Calculations on Rh₁ on the siloxane-bridged α-quartz SiO₂(0001) surface with rev-vdW-DF2 (remark: the same calculation in r2SCAN+rVV10 missed its lab check on barriers; the adatom is metastable, as it's lower once it enters or rearranges the surface; it may sink or react before it hops; functionals disagree on its spin) yield a hopping diffusion barrier in the easiest direction of 0.098 eV and a hopping diffusion barrier in the second easiest direction of 0.100 eV. With RPBE, we obtain for an adsorbed Co monomer on compressively strained Mo(110) (3%, biaxial) (remark: not checked against measurements; functionals disagree on its spin) a hopping diffusion barrier in the easiest direction of 0.453 eV. With rev-vdW-DF2, we obtain for an isolated Ge adatom on H-terminated 4H-SiC(0001) (one H per topmost Si) (remark: the same calculation in r2SCAN+rVV10 missed its lab check on barriers; the adatom is metastable, as it's lower once it enters or rearranges the surface; it may sink or react before it hops; it has partly or wholly broken a bond of the surface; assumes that the spin changes freely along the path) a hopping diffusion barrier in the easiest direction of 1.040 eV. Calculations on Sn/Ir(100) (single adatom) with RPBE (remark: the same calculation in r2SCAN+rVV10 missed its lab check on barriers) yield a hopping diffusion barrier in the easiest direction of 0.615 eV. With DFT (PBEsol), we obtain for a single C adatom on Ru(10-10) (remark: the same calculation in r2SCAN+rVV10 missed its lab check on barriers) a hopping diffusion barrier in the easiest direction of 0.803 eV. Calculations on Ag/TiN(111) (single adatom, 1 ML NH adsorbed at next-layer N sites) with RPBE (remark: the same calculation in r2SCAN+rVV10 missed its lab check on barriers; an idealized termination) yield a hopping diffusion barrier in the easiest direction of 0.014 eV. With rev-vdW-DF2, we obtain for an isolated W atom adsorbed on 1L-WSe₂ at +1.5% biaxial strain (remark: the same calculation in r2SCAN+rVV10 missed its lab check on barriers; a closer site of lower spin may have been missed; the adatom is metastable, as it's lower once it enters or rearranges the surface) a hopping diffusion barrier in the easiest direction of 0.370 eV. With RPBE, we obtain for a single W adatom on the Cu(111) surface whose outermost layer is one-quarter Ga (remark: not checked against measurements; functionals disagree on its spin; the added element's arrangement is assumed) a hopping diffusion barrier in the easiest direction of 0.122 eV and a barrier for exchange with a surface atom of 0.434 eV. Calculations on a single W adatom on W(110) with Au in a quarter of its top layer with DFT (PBEsol) (remark: not checked against measurements; the added element's arrangement is assumed) yield a hopping diffusion barrier in the easiest direction of 1.723 eV. Calculations on one Ta atom adsorbed on the Pt(111) slab with an applied equibiaxial tensile strain of 3% with r2SCAN+rVV10 (remark: not checked against measurements; the slab's magnetism may be an artefact) yield a hopping diffusion barrier in the easiest direction of 0.439 eV. Calculations on Zn/Re(0001) (single adatom) with DFT (PBEsol) (remark: the same calculation in r2SCAN+rVV10 missed its lab check on barriers) yield a hopping diffusion barrier in the easiest direction of 0.134 eV. Calculations on Os/Ni(100) (single adatom) with RPBE (remark: the same calculation in r2SCAN+rVV10 missed its lab check on barriers) yield a hopping diffusion barrier in the easiest direction of 1.104 eV and a barrier for exchange with a surface atom of 0.900 eV.